[r2SCAN+SOC] Zr6AuAg [#139]: DOS within ~0.4 eV of E_F = 0.805 states/eV per atom
[r2SCAN+D3(BJ)] ZrTiSe2Te2, 2D sheet: DOS within ~0.4 eV of E_F = 0.309 states/eV per atom
[DFT-HSE06] Mg2Sc3Hf [P4/mmm]: DOS within ~0.4 eV of E_F = 0.688 states/eV per atom
[PBEsol+SOC] Sc2FePt [#225], Al_{Fe}, 1 out of 8: DOS within ~0.4 eV of E_F = 0.575 states/eV per atom, max. atomic spin moment m_s = 0.682 Bohr magnetons, maximum magnitude of the site-projected orbital moment = 0.019 Bohr magnetons
[DFT-PBEsol] YScPt2 [#11]: DOS within ~0.4 eV of E_F = 0.534 states/eV per atom
[r2SCAN+D3(BJ)-ATM] Ag3As2O8 [#2], V_{O}^{0} (site 1 of 4), supercell size: 26 atoms: DOS within ~0.4 eV of E_F = 0.324 states/eV per atom
[DFT-HSE06] Hf2Zr2C3O [#166]: DOS within ~0.4 eV of E_F = 0.247 states/eV per atom
[rMS-RPBEl] B11 TiAg, Sn_{Ag}, 1 out of 16: DOS within ~0.4 eV of E_F = 0.567 states/eV per atom
[DFT-r2SCAN] Pd9GaSn2 [#123], Zn_{Pd} (site 4 of 4), x_Zn = 11.1%: DOS within ~0.4 eV of E_F = 0.283 states/eV per atom
[DFT-r2SCAN] CaPdRhGe2 [I-4m2], neutral Rh-on-Ge antisite, 25-atom cell: DOS within ~0.4 eV of E_F = 0.493 states/eV per atom
[optB88-vdW] Ti2Ir2Co2ZnIn [P-4m2]: DOS within ~0.4 eV of E_F = 0.515 states/eV per atom, near-E_F spin polarization = 29.38 %, max. atomic spin moment m_s = 0.555 Bohr magnetons
[DFT-r2SCAN] Ni2AgTe3 [#164], I_{Te}, 1 out of 18: DOS within ~0.4 eV of E_F = 0.258 states/eV per atom